Calculated properties

We ran r2SCAN on CrRu3 intermetallic (P63/mmc) and found that its density is 11.00 g/cm³, its energy above competing phases is 41 meV/atom, its cohesive energy is 5.55 eV/atom and its states at Fermi level is 0.76 per eV per atom.
We ran r2SCAN on tantalum molybdenum silicide (TaMo4Si3) (I4/mcm) and found that its density is 9.26 g/cm³, its energy above competing phases is 56 meV/atom, its cohesive energy is 5.95 eV/atom and its states at Fermi level is 0.59 per eV per atom.